Simulation summary

1. ordered GaTe0.5Se0.5 (P3m1, no. 156), 2D sheet, layer count 1: PBE+D3(BJ) harmonic mean of the directional hole effective masses 0.191 m0
2. Ge4HfSn2SiO16 (P1, no. 1): r²SCAN (remark: doubtful) harmonic mean of the directional hole effective masses 4.645 m0
3. TiSiC2 (P3m1, no. 156): WC harmonic mean of the directional hole effective masses 1.637 m0
4. MoO3-II (P21/m), sheet, 3 layers: r2SCAN+rVV10 harmonic mean of the directional hole effective masses 1.155 m0